Computed values

When Ca2FeCo3Si2P2 (C2) (-2.4% biaxial strain in the (001) plane) is calculated with r2SCAN, the longest distance from Fe to its first shell of neighbours is 2.222 Å and the strain normal to the (001) plane is 1.056 %.

When IrAg2CuAl4 (P3m1) is calculated with HSE06, the volume is 15.8 Å³/atom.

When ordered Cd0.5Mg0.5S0.5Se0.5 (P3m1) is calculated with optB86b-vdW, the calculated smallest direct gap is 1.628 eV.

We ran LDA on Al3P2As (I-4m2) and found that its lowest optical phonon at the zone centre (negative if imaginary) is 102.3 cm⁻¹.

When ZnH4O2Br2 (C2/m) is calculated with GW (G0W0@r2SCAN), the calculated band gap is 6.05 eV.

We ran r2SCAN on ordered Sn0.5Ge2.5C (Cmm2) and found that its energy of formation is 0.58 eV/atom.

When ordered Sn0.4Ge0.2Si0.4 (R-3m) (+1.6% biaxial strain in the (0001) plane) is calculated with GFN1-xTB (tight binding), the lowest optical phonon at the zone centre (negative if imaginary) is 18.26 cm⁻¹.

We ran r2SCAN+D3(BJ) on BSF (R3m) and found that its energy of formation is -1.62 eV/atom.